crystal  symmetry  system  method  surface energy [J/m2]
ordered Cd0.4Zn0.6S(100) slab  C2, monoclinic  thickness t = 17.6 Å  r2SCAN meta-GGA  0.92